Calculated properties

DFT-LDA predicts that ScCaSe₂ in #123 has a DOS within ~0.4 eV of EF of 0.463 states/eV per atom. DFT (PBEsol) predicts that ZnPbSe2 in P4/mmm has a compression modulus of 60 GPa. HSE06 hybrid DFT predicts that the (11-20) surface of BaRh2Zn in R-3m (8.8 Å film) has a DOS within ~0.2 eV of EF of 0.370 states/eV per atom. PBEsol+U gives a Co_Zn center (site 1 of 2) in monoclinic ZnAs₂ (1 out of 8) a total spin magnetic moment of the cell of 2.999 μ_B and a maximum local spin moment of 2.325 μ_B. r2SCAN meta-GGA predicts that a Cd_In center (site 2 of 4) in AlIn₄AsSb₄ in #1 (1 out of 12) has an a-axis lattice constant of 4.498 Å, a lattice constant b of 6.372 Å, a cell length c of 11.93 Å, an average nearest-neighbor distance at the 4-coordinate dopant site of 2.793 Å and a ΔV/V (per-atom volumes) of -0.362 %. DFT-LDA gives PbTi₂N in #166 a DOS within ~0.4 eV of EF of 0.634 states/eV per atom. B3PW91 gives a V_Cl[0] center in ReRb₂Cl₆ in #225 (36 atoms/cell) (remark: not the ground state; doubtful) a theoretical width of the largest electronic gap close to EF of 2.043 eV, a theoretical gap between the highest occupied and lowest unoccupied levels of 2.043 eV, a total spin magnetic moment of the cell of 5 μ_B and a maximum local spin moment of 3.259 μ_B. PET-MAD-S 1.6 (machine-learned potential) predicts that Sn₂Se₃ in #167 has a volume per atom of 28 Å³/atom. vdW-DF predicts that Rh₂AuIr₁₃ in #5 (far configuration) has a DOS within ~0.4 eV of EF of 1.014 states/eV per atom. HSE06 hybrid DFT gives LaO₂(010) surface in #38 (film thickness 3.7 Å) an ionisation energy of 4.7 eV. r²SCANh gives MgP₄ in #14 a median optical excitation energy of 5.413 eV. DFT (PBEsol) predicts that ZnTe in #21 has a median optical excitation energy of 3.378 eV. r2SCAN meta-GGA gives In substituting for Ge in Sr2Ir2GaGe in P4mm (1 in 4) an a-axis lattice constant of 4.345 Å, a cell length c of 7.574 Å, an average nearest-neighbor distance at the 4-coordinate dopant site of 2.707 Å and a ΔV/V (per-atom volumes) of 2.203 %. EAM (force field) predicts that Pt₄Ni₃Fe₂ in #42 has a compression modulus of 198 GPa. rev-vdW-DF2 predicts that a V_Se[0] center (site 2 of 2) in a sheet of Zr₃S₂Se₄ (27-atom supercell, referenced to the pure elements) (remark: doubtful: it includes the strain energy of another functional's geometry) has an energy of formation of 2.8 eV. r2SCAN meta-GGA predicts that a V_Te[0] center in Ca₂TeO₅ in #15 (32-atom supercell, referenced to the pure elements) (remark: doubtful) has an energy of formation of 9.6 eV.